Computed values

With r²SCAN+rVV10, we obtain for AsH₃ on the fully Si–H terminated Si(110) surface (coverage 0.80 per nm², intact) a net QTAIM charge of the adsorbate of 0.00 e and a vacuum level shift upon adsorption of 0.00 eV.

With rev-vdW-DF2, we obtain for (CH₃)₃CNH₂ on EtCp-precovered Rh(111) (1.9 EtCp/nm²) (1.57 nm² cell) a net atoms-in-molecules (AIM) charge of the adsorbate of 0.13 e, an adsorption-induced work function change of -0.29 eV and a highest adsorbate normal-mode frequency (harmonic approximation) of 3339 cm^-1.